rev-vdW-DF2//r2SCAN+rVV10 predicts that TiCl4 adsorbed on a full inhibitor layer of acetylacetone (enol) (bound by Hacac → C5H7O2* + ½ H2; 2.5 per nm²), less one molecule per cell, on Ru(0001) (clean surface) (cell footprint 1.57 nm²) (remark: not checked against measurements) has a molecular ΔE_ads (negative for binding) of -1.14 eV. r2SCAN+rVV10 gives (cyclopentadienyl)trimethoxohafnium adsorbed on a full inhibitor layer of acetic acid (bound by AcOH + NH2* → C2H3O2* + NH3; 4.3 per nm²) on amorphous Si3N4, surface groups: 4.3 NH2/nm² + 4.3 NH/nm² (cell footprint 1.16 nm²) (remark: not checked against measurements; one patch of a glass that a learned potential made; the slab has a lower form) a molecular ΔE_ads (negative for binding) of -0.83 eV. optB88-vdW//r2SCAN+rVV10 gives Mo(CO)6 adsorbed on a full inhibitor layer of 2,2,6,6-tetramethyl-3,5-heptanedione (enol) (bound by Hthd + OH* → C11H19O2* + H2O; 1.4 per nm²) on amorphous SiO2 with 4.1 OH per nm² (1.45 nm² cell) (remark: not checked against measurements; one patch of a glass that a learned potential made; the reference layer relaxed to a lower form; the slab has a lower form) a molecular ΔE_ads (negative for binding) of -0.76 eV. optB88-vdW//r2SCAN+rVV10 predicts that tetrakis(dimethylamido)hafnium adsorbed on a full inhibitor layer of HCOOH (bound by HCOOH → CHO2* + ½ H2; 7.4 per nm²) on bare W(110) (1.48 nm² cell) (remark: not checked against measurements) has a molecular ΔE_ads (negative for binding) of -1.29 eV. ωB97M-V//r2SCAN+rVV10 predicts that isopropoxodimethylaluminium adsorbed on a full inhibitor layer of acetylacetone (enol) (bound by Hacac + OH* → C5H7O2* + H2O; 3.6 per nm²), less one molecule per cell, on non-crystalline Al2O3 with 7.2 surface OH groups per square nanometer (cell footprint 1.11 nm²) (remark: not checked against measurements; a better pose may have been missed; one patch of a glass that a learned potential made; the slab has a lower form) has a molecular ΔE_ads (negative for binding) of -1.58 eV. optB88-vdW//r2SCAN+rVV10 gives butanethiol adsorbed on TiN(111) terminated by a full O overlayer where the next N plane would sit, with one H per three O (cell footprint 0.93 nm²) (remark: not checked against measurements) a molecular ΔE_ads (negative for binding) of -0.96 eV. optB88-vdW//r2SCAN+rVV10 gives bis(ethylcyclopentadienyl)ruthenium adsorbed on a full inhibitor layer of acetic acid (bound by AcOH → C2H3O* + O* + ½ H2; 3.9 per nm²) on Mo(110) (clean surface) (cell footprint 1.54 nm²) (remark: not checked against measurements) a molecular ΔE_ads (negative for binding) of -1.19 eV.